At the r2SCAN+rVV10 level, an antiparallel bilayer of ZrSe2 in AbC AcB stacking (at +2% biaxial strain, sites lettered from the bottom, anions in capitals) (remark: not checked against measurements) shows a valence band maximum relative to the vacuum above (at Γ) of -6.109 eV, a share of the valence band maximum on layer 1 from the bottom of 71 %, a share of the valence band maximum on layer 2 from the bottom of 29 %, a conduction band minimum relative to the vacuum above (at M) of -5.103 eV, a share of the conduction band minimum on layer 1 from the bottom of 6 % and a share of the conduction band minimum on layer 2 from the bottom of 94 %.
At the HSE06 level, F on O's site in amorphous In-Zn oxide (In:Zn = 1:3) (at an O site originally bonded to Zn at 1.95 Å, Zn at 2.00 Å, Zn at 2.03 Å, In at 2.05 Å) (remark: a learned potential made the glass; not checked against measurements; one site in one model) shows a reaction energy of filling the O vacancy (negative if favourable) (from ½F2, charge 0 when empty and +1 when filled, Fermi level at the conduction band minimum) of -3.89 eV and a reaction energy of filling the O vacancy (negative if favourable) (from ½F2, charge +2 when empty and +1 when filled, Fermi level at the conduction band minimum) of -4.33 eV.
At the PBE0-D3(BJ)/SMD//B3LYP-D4 with 12 explicit outer waters level, the aqueous equilibrium [Ni(H2O)6]²⁺ + C7H4O3²⁻ ⇌ [Ni(C7H4O3)(H2O)4] + 2 H2O (ligand, in any protonation state: salicylate) (remark: the same calculation in ωB97M-V/SMD missed its lab check; the method's mean absolute error on like measurements is 2.2 log units) shows a log10 of the binding constant at 25 °C of 12.0.
At the PBEsol ΔSCF on HSE06 geometries level, a Ge atom (bonded to 2 Si at 2.36 to 2.38 Å, 1 Ge at 2.44 Å and 1 Sb at 2.63 Å; bonded to the added Sb; 1.8 Å into the Si0.75Ge0.25 from the Si0.75Ge0.25/SiO2 interface at the channel's lower face) at a Si dangling bond (backed by two Ge and one O) with Sb in place of the Si (charge 0; at the Si0.75Ge0.25/SiO2 interface at the channel's lower face) in a stack of HfO2/SiO2 on Si0.75Ge0.25(001) strained to Si (remark: atoms' shifts narrowly missed their lab check; one small model of the interface; the alloy is an ordered stand-in) shows a core-level Ge 2p binding-energy shift (relative to the same atom without the defect) of 0.05 eV, an initial-state part of the Ge 2p shift (relative to the same atom without the defect) of 0.10 eV and a final-state (screening) part of the Ge 2p shift (relative to the same atom without the defect) of -0.05 eV.
According to transition-state theory on rev-vdW-DF2//r2SCAN+rVV10, (2,4-dimethylpentadienyl)(ethylcyclopentadienyl)ruthenium adsorbed on a full inhibitor layer of butanethiol (bound by BuSH → C4H9S* + ½ H2; 5.7 per nm²), less one molecule per cell, on bare Ru(0001) (1.57 nm² cell, gas at 10 Pa) (remark: not checked against measurements; with estimated vibrations) has a log10 of the equilibrium fractional coverage by the intact molecule, ignoring reactions (250 °C) of -10.5.
According to transition-state theory on rev-vdW-DF2//r2SCAN+rVV10, MoCl5 adsorbed on a full inhibitor layer of bis(dimethylamino)dimethylsilane (bound by SiMe2(NMe2)2 → SiC6H17N2* + ½ H2; 2.0 per nm²) on pristine Mo(110) (1.54 nm² cell) (remark: not checked against measurements; the adsorbed precursor is ionized, so this holds only at about one per cell; with estimated vibrations) has a Arrhenius activation energy of molecular desorption (400 °C) of 2.09 eV, a log10 of the rate constant of molecular desorption in s⁻¹ (250 °C) of -3.3, a log10 of the rate constant of molecular desorption in s⁻¹ (400 °C) of 1.2 and a log10 of the rate constant of molecular desorption in s⁻¹ (550 °C) of 4.0.
According to PBE0-D3(BJ)//ωB97X-D3(BJ), the gas-phase reaction e + CH$_2$Cl → CHCl + H⁺ + 2e (remark: not checked against measurements; a ground state's spin is unsure) has a thermochemical threshold energy at 0 K of 18.14 eV.
According to optB88-vdW//rev-vdW-DF2, Ti(CH$_3$)Cl(a) → TiCl(a) + CH$_3$(a), TiN(100), N/Ti termination (remark: the same calculation in rev-vdW-DF2 missed its lab check) has an activation barrier from the adsorbed reactant of 1.59 eV.
According to r2SCAN+rVV10, Si-alloyed polar Pca2₁ Hf$_{0.5}$Zr$_{0.5}$O$_2$ with Si on 6.25% of cation sites ((111) film at -2% biaxial strain, one quasi-random Hf15Zr15Si2O64 cell, uniform polarization reversal with the polar and spacer layers swapping roles) has a mean travel of the anions relative to the cations of 0.435 Å and an effective charge of an anion over its travel of -1.93 e.
At the HSE06 level, a dangling bond of Si3≡Si• type near the Si(001)/Al$_2$O$_3$ interface (0.5 Å into the Si from interface 2, the lower (001) face of Si against Al2O3, total charge 0, reaction: Si-H → bare Si + H in a nearby bond) (remark: one path at one site in one model; this method missed its lab check) shows a forward barrier of 2.44 eV, a reverse barrier of 0.74 eV and a reaction energy (final less initial state) of 1.70 eV.
At the LAK ΔSCF on r2SCAN geometries level, a Zn atom (neighbours O at 1.94, 1.95, 1.95 and 2.01 Å; nearest metal In at 2.95 Å) in InGaZnO$_4$ (amorphous, low density, 4.75 g/cm³) (defect-free, quenched sample 7) (remark: not checked against measurements; a learned potential made the glass) shows a core-level Zn 2p binding-energy shift (relative to its element's mean in the defect-free film) of -0.50 eV.
According to CCSD(T)//ωB97X-D3(BJ), gaseous SiH2(OEt)2 (name: diethoxysilane) (remark: not checked against measurements) has a vertical ionization energy of 10.59 eV and an adiabatic ionization energy of 9.87 eV.